First-principles data

As measured, TiO2 (P42/mnm) has a band gap of 3.0 eV (rutile, bulk). Calculations on rutile titanium dioxide with PBE0 yield a calculated width of the largest electronic gap close to EF of 4.147 eV and a calculated HOMO-LUMO gap of 4.147 eV.